DFT results

r2SCAN+rVV10 run on shorted MIM capacitor with a wurtzite Al0.67Sc0.33N(0001) dielectric and Pt(111) electrodes, 8 cation planes thick, ordered alloy with zigzag chains of the rarer cation, fcc Pt strained to fit the film, abrupt single-domain model, with Al in place of all the outermost cations at its top interface, polarized away from the top interface, at the interface that the polarization points away from (remark: not checked against measurements) finished: surface density of contacts between the film's N and the electrode's Pt = 10.9 per nm², shortest distance from a film nitrogen atom to an electrode platinum atom = 2.12 angstrom, mean contact distance between the film's nitrogen and the electrode's platinum atoms = 2.15 angstrom, surface density of contacts between the film's Al and the electrode's Pt = 25.3 per nm², shortest distance from a film aluminum atom to an electrode platinum atom = 2.62 angstrom, mean contact distance between the film's aluminum and the electrode's platinum atoms = 2.93 angstrom